PBEsol ΔSCF on r2SCAN+rVV10 geometries gives an N atom (in N2; bonded to N, and to Ti of the surface) of reacted N2O (split into N2 (on Ti) and O (on Ti)) on pristine TiN(100) (coverage 0.86 per nm²) (remark: not checked against measurements; other products may be lower) a core-level N 1s binding-energy shift (relative to N bonded to N and O in gaseous N2O, after adding the adsorbate-free surface's work function) of -9.14 eV. ωB97M-V//ωB97X-D3(BJ) predicts that the reaction IrClBr(g) → IrCl(g) + Br(g) (remark: not checked against measurements; includes a large, rough spin-orbit shift) has an energy required to break the bond at T = 0 K of 3.31 eV. rev-vdW-DF2 predicts that Si2H6* → SiH3SiH2* + H* on Si-terminated HfSi(210) (b < c < a) (remark: this method missed its lab check) has an activation energy from the adsorbed reactant of 0.25 eV and a TS energy vs. gas-phase reactant of -1.46 eV. DD-r2SCAN predicts that a Ba_Hf center in m-hafnium oxide (net spin 1 μB at charge -1 and 0 μB at charge -2) (remark: one charge is never the lowest (negative U); such values missed their lab check) has a luminescence band width at 0 K for capture of an electron by the defect with charge -1 of 0.56 eV. B3LYP-D4/C-PCM gives the second transition state in the aqueous cleavage of the Si-Si bond of Si(OH)3-SiH3 (a cluster model of silicon) by HF2⁻ (no further explicit waters, etchant at 1 mol/L, associative path; at this point: Si-Si breaks and 2 H transfers) a d(Si–Si) for the bond to the leaving group of 3.339 angstrom and a magnitude of the imaginary vibrational frequency of 88 1/cm. ωB97M-V//ωB97X-D3(BJ) predicts that the gas-phase dissociative ionization e⁻ + SnCl4(NCMe) → SnCl3(NCMe)⁺ + Cl + 2 e⁻ (NCMe: acetonitrile) (remark: not checked against measurements) has a 0 K thermochemical threshold energy of 10.16 eV. r2SCAN+rVV10 on rev-vdW-DF2 geometries predicts that an ordered monolayer of the silanetriol C8H20O3Si (O-H* + R-Si(OH)3 → O-Si(OH)2R* + H2O, R = octyl) on α-quartz SiO2(0001) with 9.7 geminal silanols per nm² (4.87 molecules per nm², 1 per cell) (remark: this kind of calculation missed its lab check; such changes were mostly too negative; the silanes aren't cross-linked) has a work function change upon coating (vacuum level shift, no band bending) of -0.96 eV. PBEsol ΔSCF on r2SCAN+rVV10 geometries predicts that a C atom (in C12H10Mo; bonded to H and 2 C, and to 2 Ru of the surface) of reacted Mo(C6H6)2 (split into C12H10Mo (on Ru) and 2 × H (on Ru)) on bare Ru(0001) (coverage 0.99 per nm²) (remark: not checked against measurements; other products may be lower) has a core-level C 1s binding-energy shift (relative to C bonded to H, 2 C and Mo in gaseous Mo(C6H6)2, after adding the adsorbate-free surface's work function) of -0.04 eV. ωB97M-V//ωB97X-D3(BJ) predicts that gas-phase ligand exchange between SiHCl3 and Al(CH3)3 to form SiHCl2CH3 and Al(CH3)2Cl (remark: not checked against measurements) has an activation enthalpy at 298 K relative to the separated reactants on the singlet surface of 58.9 kJ mol⁻¹. HISS gives a substitutional nitrogen impurity (N_O) in an amorphous oxide of Ga and Zn in the atomic ratio 1:2 (at an O site originally bonded to Ga at 1.87 Å, Zn at 1.99 Å, Zn at 2.20 Å, Zn at 2.21 Å) (remark: a learned potential made the glass; not checked against measurements, and a related check on crystals missed; a single hole may be bound too weakly; one site in one model) a defect correlation energy U_eff of 0.87 eV. BEEF-vdW on rescaled rev-vdW-DF2 geometries gives the Si-terminated NbSi2(10-12) slab with C substituted at one Si site 1.9 Å below the surface (C relaxes off the site) (remark: the same calculation in rev-vdW-DF2 missed its lab check on pure metals) a reaction energy for C substitution on the Si site, consuming CH4(g) and producing 2 H2(g) and Si(s) of 3.30 eV and an energy of the impurity at this site relative to the same kind of site 4.1 Å deep (negative means more stable here) of -1.07 eV. r2SCAN + T-matrix and Boltzmann transport gives a Sn_Ga center in indium gallium zinc oxide [R3m] (ordered model, charge +1, no free-carrier scattering, averaged over directions) (remark: this method missed its lab check on dopants that give free carriers; the defect's scattering is probably a little low; the real, disordered material conducts heat much less well) a κ_lat(300 K) at a defect concentration of 1×10¹⁷ cm⁻³ of 24.8 W/(m K), a κph (T = 300 K, n_def = 1 × 10¹⁸ cm⁻³) of 24.7 W/(m K), a lattice thermal conductivity at 300 K for a defect concentration of 1 × 10¹⁹ cm⁻³ of 24.6 W/(m K), a κL at 300 K with 1 × 10²⁰ defects/cm³ of 23.1 W/(m K) and a phononic thermal conductivity at 300 K with 1 × 10²¹ defects per cubic centimetre of 17.1 W/(m K).